DFT results

We ran r2SCAN meta-GGA on cleavage fracture on (10-11) planes in O2 Si1 [P3<sub>1</sub>21] (α-quartz, corrugated cleavage surfaces interlocking by 0.76 Å, both O-terminated) (remark: the electronic state may change as the cut opens; this cut was chosen for its relaxed work, and a flat one may break fewer bonds; the indices depend on the axes' setting, which may be turned 180° about c from the usual one) and found that its tensile stress across the cleavage plane when rigidly opened by 0.15 Å is 27.1 GPa, its tensile stress across the cleavage plane when rigidly opened by 0.3 Å is 40.6 GPa, its tensile stress across the cleavage plane when rigidly opened by 0.45 Å is 45.7 GPa, its tensile stress across the cleavage plane when rigidly opened by 0.53 Å is 46.3 GPa, its tensile stress across the cleavage plane when rigidly opened by 0.6 Å is 45.9 GPa and its tensile stress across the cleavage plane when rigidly opened by 0.8 Å is 42.1 GPa.
When (0001) cleavage with In replacing Co atoms at the fracture plane in Co [P6<sub>3</sub>/mmc] (4.78 In atoms/nm² (1 per 4 primitive surface cells), charge-neutral supercell, cleaved between atomic layers 1.98 Å apart) is calculated with DFT (PBEsol), the tensile stress across the cleavage plane when rigidly opened by 0.25 Å is 24.4 GPa, the tensile stress across the cleavage plane when rigidly opened by 0.45 Å is 30.1 GPa, the tensile stress across the cleavage plane when rigidly opened by 0.53 Å is 30.4 GPa, the tensile stress across the cleavage plane when rigidly opened by 0.65 Å is 29.6 GPa, the tensile stress across the cleavage plane when rigidly opened by 0.9 Å is 24.8 GPa and the tensile stress across the cleavage plane when rigidly opened by 1.4 Å is 14.3 GPa.